formula; functional; initial-state Nb-S bond length for the ligand that is lost [Å]; summed Wiberg-Mayer bond order to the departing ligand; relaxed force constant of the dissociating bond [N/m]; Bader charge of the leaving ligand in the reactant [e]; bond snapping energy (electronic, unrelaxed fragments) [kJ mol⁻¹]
gas-phase reaction NbF4(SH) → NbF4 + SH; PBE0-D3(BJ); 2.364; 1.11; 225; -0.36; 327